Computed values

Formula, Space group, Case, Functional, Result
La3AlO6, Cmc21, -, DFT-HSE06, formation energy -3.5 eV per atom
BaZn2(AsO4)2, P21/c, -, DFT-r2SCAN, magnetic moment 0.0 μB per atom
Ca2SnGe2, P4/mbm, (301) surface, DFT-r2SCAN, surface energy 0.7 J/m²
ScW12Mo11O48, Cmmm, -, r²SCAN+U, largest atomic moment 1.74 μB; magnetisation 0.62 T; lead of parallel spins over the best other order 3 meV per magnetic atom
lanthanum borogermanate, P31, -, DFT-r2SCAN, density 5.15 g/cm³; energy above competing phases -5 meV/atom; cohesive energy 6.30 eV/atom
Sr15In16GeO40, P1, -, r²SCANh, volume 16 Å³ per atom
Pt6Si5, P21/m, -, DFT-r2SCAN, volume 15 Å³ per atom
Ag2CoO5 (0 1 0), C2/c, -, DFT-r2SCAN, work function 6.4 eV